Crystal	Space group	Functional	Result
orthorhombic Sr3PtAg	Cmmm	DFT (r2SCAN)	interband ε2 (0.5 eV) 51; interband ε2 (0.75 eV) 43; interband ε2 (1 eV) 29; interband ε2 (1.25 eV) 22; interband ε2 (1.5 eV) 16; interband ε2 (2 eV) 8.9
PdPtAu2	R3m	DFT (r2SCAN)	states at the Fermi level per eV per atom of its element (Pd 4d) 0.84; states at the Fermi level per eV per atom of its element (Pt 5d) 0.65; states at the Fermi level per eV per atom of its element (Au 5d) 0.087
rhombohedral CuInSeS	R3m	DFT (r2SCAN)	plasma frequency 1.16 eV; rms Fermi velocity 2.63 ×10⁵ m/s; resistivity times mean free path 107 ×10⁻¹⁶ Ω m²; lowest plasma frequency 0.92 eV; highest plasma frequency 1.26 eV; resistivity times mean free path along best axis 89.0 ×10⁻¹⁶ Ω m²
orthorhombic SrMgSn2	Pnma	DFT (r2SCAN)	states at the Fermi level 0.19 per eV per atom
NbWRh6	P-6m2	DFT (r2SCAN)	shear modulus 146 GPa; Young's modulus 376 GPa; Poisson ratio 0.29; density 13 g/cm³; hydrostatic bulk modulus 294 GPa; universal anisotropy index 0.10
Ca3Ce2ZrP6	C2/m	DFT (r2SCAN)	volume 23.6 Å³/atom
monoclinic RbCo2ScCl8	C2/m	hybrid DFT (HSE06)	sizes of the largest moments within atomic spheres (Co) 2.58 μB
triclinic C11H16Cl2CuN4	P-1	r2SCAN+rVV10	bulk over shear modulus 2.94; longitudinal sound speed 4.20 km/s; transverse sound speed 2.03 km/s; mean sound speed 2.28 km/s; Debye temperature 322 K; minimum lattice thermal conductivity 1.0 W/(m K)